Simulation summary

## reduced-density amorphous InGaZnO₄ (ρ = 5.24 g cm⁻³), O atom (bonded to 1 In, 1 Ga and 1 Zn at 1.86 to 2.09 Å), melt-quench model no. 5, without defects
r²SCAN with semicore states results
remark: such values missed their lab check; a learned potential made the glass
C_Q (e²qQ/h) of ¹⁷O: 5.88 MHz

## indium zinc oxide (amorphous, 1 In per 3 Zn), O atom (bonded to 1 In and 3 Zn; 3.76 Å from the defect) at an O vacancy (charge +2; the missing O was bonded to 2 In and 2 Zn; nearest metals Zn at 1.8 Å, Zn at 2.4 Å, In at 2.6 Å, Zn at 2.6 Å and In at 2.7 Å)
LAK on r²SCAN geometries results
remark: such values missed their lab check; a learned potential made the glass
C_Q (e²qQ/h) of ¹⁷O: -2.08 MHz

## amorphous Ga-Zn oxide (Ga:Zn = 5:1), O atom (bonded to 2 Ga and 1 Zn at 1.89 to 1.91 Å), defect-free, quenched sample 1
LAK on r²SCAN geometries results
remark: such values missed their lab check; a learned potential made the glass
C_Q (e²qQ/h) of ¹⁷O: 3.89 MHz

## indium zinc oxide (amorphous, 1 In per 1 Zn), O atom (bonded to 2 In and 2 Zn; 3.93 Å from the defect) at interstitial H (charge +1; as a hydroxyl; nearest metals In at 2.5 Å, In at 2.6 Å, In at 2.9 Å, In at 3.2 Å and Zn at 3.2 Å)
LAK on r²SCAN geometries results
remark: such values missed their lab check; a learned potential made the glass; includes a lasting rearrangement of the glass; the sign means little, as η is near 1
C_Q (e²qQ/h) of ¹⁷O: -1.41 MHz

## amorphous In-Ga-Zn oxide (In:Ga:Zn = 3:1:1), O atom (bonded to 2 In and 2 Ga at 1.99 to 2.38 Å), defect-free, quenched sample 2
HSE06 on r²SCAN geometries results
remark: such values missed their lab check; a learned potential made the glass
C_Q (e²qQ/h) of ¹⁷O: 3.08 MHz

## amorphous In₂O₃, O atom (of a hydroxyl; neighbours In at 2.20 Å (which has 6 O), In at 2.21 Å (5 O), In at 2.36 Å (5 O); H at 0.989 Å; 0.99 Å from the defect) at interstitial H (charge -1; as a hydroxyl; nearest metals In at 2.2 Å, In at 2.4 Å, In at 2.5 Å, In at 3.0 Å and In at 3.4 Å)
LAK on r²SCAN geometries results
remark: such values missed their lab check; a learned potential made the glass; it may ionize in a larger cell; metals trap two of the electrons, and in HSE06 such forms are almost never as stable as charge +1
C_Q (e²qQ/h) of ¹⁷O: -4.88 MHz
ηQ: 0.39

## indium gallium oxide (amorphous, 1 In per 1 Ga), O atom (of a hydroxyl; neighbours Ga at 1.94 Å (which has 4 O), In at 2.15 Å (5 O); H at 0.970 Å; 0.97 Å from the defect) at interstitial H (charge -1; as a hydroxyl; nearest metals Ga at 2.4 Å, In at 2.6 Å, Ga at 2.9 Å, Ga at 3.0 Å and Ga at 3.1 Å)
HSE06 on r²SCAN geometries results
remark: such values missed their lab check; a learned potential made the glass; metals trap two of the electrons, and in HSE06 such forms are almost never as stable as charge +1; includes a lasting rearrangement of the glass
C_Q (e²qQ/h) of ¹⁷O: -6.76 MHz
ηQ: 0.71

## amorphous In-Ga-Zn oxide (In:Ga:Zn = 1:3:2), O atom (neighbours Ga at 1.85 Å (which has 4 O), Zn at 2.05 Å (5 O), In at 2.19 Å (4 O), In at 2.39 Å (6 O); 2.62 Å from the defect) at interstitial H (charge -1; as H on metal; nearest metals In at 1.8 Å, Zn at 2.0 Å, In at 2.8 Å, Ga at 2.9 Å and Zn at 3.2 Å)
r2SCAN results
remark: such values missed their lab check; a learned potential made the glass; usually not the lowest form at this charge
C_Q (e²qQ/h) of ¹⁷O: -2.92 MHz
ηQ: 0.34